GaZn6Ca2 (10-10) surface (P-3m1, #164), top layer Zn, then Ca by r2SCAN -> specific surface energy 0.75 J/m²
Y5Ge6 (110) surface (Cmmm, #65), top layer Ge, then Y, Ge and Y by r2SCAN -> specific surface energy 1.01 J/m²
RuMg2Er2 (103) surface (I4/mmm, #139), top layer Mg, then Er by r2SCAN -> specific surface energy 1.30 J/m²
Chevrel-phase Mo6HgS8 (01-12) surface, top layer S, then S and Mo by r2SCAN -> specific surface energy 0.49 J/m²
pyrite-type SiAs2 (100) surface (Pa-3, #205), top layer As, then Si by r2SCAN -> specific surface energy 0.37 J/m²
BaP2O6 (10-1) surface (P2_1/c, #14), top layer 2 O, then O by r2SCAN -> specific surface energy 0.64 J/m²
CrF5 (Pbcm), (010) surface, ending in 2 F over F and Cr by r²SCAN+U+rVV10 -> specific surface energy 0.13 J/m²
B1 BiY (111) surface, top layer a half layer of Bi, then Y by r²SCAN+rVV10 -> specific surface energy 1.50 J/m²
NiLa4LiO8 (010) surface (Cmmm, #65), top layer 2 O, then 2 La by r²SCAN+U -> specific surface energy 1.09 J/m²
fluorite-type CoSi2 (Fm-3m), (110) surface, ending in half a plane of CoSi2 over CoSi2 by r2SCAN -> specific surface energy 1.96 J/m²
Y2Ni2Sn (Immm), (101) surface, ending in half a plane of Ni over Y by r2SCAN -> specific surface energy 1.40 J/m²
CaZn5 (P6/mmm), (10-10) surface, ending in half a plane of CaZn over Zn by r2SCAN -> specific surface energy 1.17 J/m²
Ni3Sb4O6F6 (110) surface (I-43m, #217), top layer a half layer of Ni2F2, then Sb by r²SCAN+U -> specific surface energy 0.71 J/m²
Tl2PbGeS4 (P21/c), (30-2) surface, ending in S (out of TlPbGeS3) over half a plane of TlS, Tl0.5Pb0.5Ge0.5S0.5 (out of TlPbGeS3), Tl0.5Pb0.5Ge0.5S2.5 (out of TlPbGeS3), half a plane of TlS, TlS, TlPbGeS2 (out of TlPbGeS3) and TlPbGeS3 by r²SCAN+rVV10 -> specific surface energy 0.37 J/m²
Sn4Ir (110) surface (Ccce, #68), top layer Sn, then Sn and Ir by r2SCAN -> specific surface energy 0.78 J/m²
AlPtPr (100) surface (Pnma, #62), top layer Pr, then Al by r2SCAN -> specific surface energy 1.25 J/m²
ordered Cs0.75Na0.25Pb (110) surface (Cmcm, #63), top layer 2 Cs, then Pb by r2SCAN -> specific surface energy 0.18 J/m²
spinel Cr2CoO4 (111) surface, top layer a half layer of Cr, then Co by r²SCAN+U -> specific surface energy 2.14 J/m²
CsI4 (100) surface (P2_1/c, #14), top layer a half layer of I, then a half layer of I and I by r²SCAN+rVV10 -> specific surface energy 0.18 J/m²
Al2MgBa2As4 (20-1) surface (C2/m, #12), top layer a half layer of Mg, then As by r²SCAN+rVV10 -> specific surface energy 0.57 J/m²
spinel Fe2MnO4 (110) surface (Fd-3m, #227), top layer a half layer of Fe, then O by r²SCAN+U -> specific surface energy 1.58 J/m²
PdNiSi (10-10) surface (P-62m, #189), top layer Pd, then Si by r2SCAN -> specific surface energy 1.90 J/m²
Sr3Al4O9 (P-1), (100) surface, ending in O over Sr by r2SCAN -> specific surface energy 0.85 J/m²
Pt2Al3 (P-3m1), (0001) surface, ending in Al over Pt by r2SCAN -> specific surface energy 1.62 J/m²